Calculated properties

[r2SCAN+rVV10 on rescaled r2SCAN geometries] W (Pm-3n), I trapped at a vacancy, the lowest of the inequivalent W sites, vacancies in equilibrium, under 1 bar each of HI and H2, if no compound forms (remark: not checked against measurements): log10 of the iodine solubility (atoms per host atom) at 100 °C = -72.9, log10 of the iodine solubility (atoms per host atom) at 400 °C = -42.7, log10 of the iodine solubility (atoms per host atom) at 800 °C = -28.7